First-principles data

CH3OH* decomposition to CH2OH* + H* over Ru(0001) in the presence of coadsorbed ethylcyclopentadienyl (EtCp) at 1.9 nm⁻², A = 1.59 nm² by harmonic transition-state theory on RPBE//rev-vdW-DF2 (remark: any barrier to entering the layer is left out) => common logarithm of the reaction probability per surface collision from the gas phase at 300 °C, layer blocking not included -14.4
dissociation of adsorbed CH3OH into adsorbed CH3O and H on Mo(110) with 2.3 preadsorbed Cp ligands per nm², A = 1.75 nm² by harmonic transition-state theory on optB88-vdW//rev-vdW-DF2 (remark: the same calculation in rev-vdW-DF2 missed its lab check on clean surfaces' barriers; the barrier may be too high, as the path starts above the reactants' lowest state; any barrier to entering the layer is left out) => common logarithm of the reaction probability per surface collision from the gas phase at 300 °C, layer blocking not included -0.1
reaction Rh(cod)(Cp)* → Rh(Cp)* + cod* on Rh(111) precovered with 5.1 O per nm², 1.57 nm² cell, cod: 1,5-cyclooctadiene by harmonic transition-state theory on r2SCAN+rVV10//rev-vdW-DF2 (remark: the same calculation in rev-vdW-DF2 missed its lab check on clean surfaces' barriers; any barrier to entering the layer is left out; DFT didn't follow the whole path; the slab's lower magnetic state isn't used; may be too fast, as any rise to the separated fragments isn't counted) => common logarithm of the reaction probability per surface collision from the gas phase at 300 °C, layer blocking not included -4.3
reaction Cu(hfac)2* → Cu(hfac)* + hfac* on Al-terminated θ-CuAl2(001) precovered with 0.5 hfac per nm², 1.83 nm² cell, hfac: hexafluoroacetylacetonate by harmonic transition-state theory on optB88-vdW//rev-vdW-DF2 (remark: the same calculation in rev-vdW-DF2 missed its lab check on clean surfaces' barriers; the surface itself rearranges; no saddle was found on the path; may be too fast, as any rise to the separated fragments isn't counted) => common logarithm of the reaction probability per surface collision from the gas phase at 300 °C, layer blocking not included 0.0